Compound & Case & Theory & Remark & Minimum segregation energy over all sites, relative to the most stable bulk Ru site (negative if bound) [eV] \\
\hline
copper at the (21$\bar{3}$1) twin interface in hexagonal close-packed ruthenium & boundary loaded with 1.07 solute atoms per nm² & r2SCAN meta-GGA & this method missed its lab check & -0.70 \\